Calculated properties

* Li$_2$WO$_4$ (lithium tungstate) [#227]: GLLB-SC calculated minimum direct band gap 7.164 eV
* C$_3$Si [#156], +3.6% shear strain between [0001] and [1-100]: GW (G₀W₀@PBE) calculated minimum direct band gap 4.514 eV
* BeBrCl [Pbam], -1% uniaxial strain along [001]: HSE06@PBE calculated band gap 6.87 eV
* ScNbVMo [Pm], +2.25% uniaxial strain along [100], other dimensions held: PW91 near-Fermi-level density of states (DOS, window half-width ≈ 0.2 eV) 1.339 states/eV per atom, mean Fermi speed 2.702 10⁵ m/s
* rocksalt silver chloride, +4.5% shear strain between [001] and [110]: r2SCAN+rVV10 effective mass of electrons 0.28 mₑ [expt.: unstrained AgCl (Fm-3m): electron mass = 0.431 m_e (polaron mass, cyclotron resonance)]
* IMn$_2$P [#156]: r2SCAN magnetization M 0.00 μ_B/atom
* HfNbP$_2$ [#187], +1.5% uniaxial strain along [1-100], other dimensions held: PBE calculated band gap 0.00 eV
* Y2Se2Te [I-4m2], at 4 GPa: PBEsol calculated minimum direct band gap 0.376 eV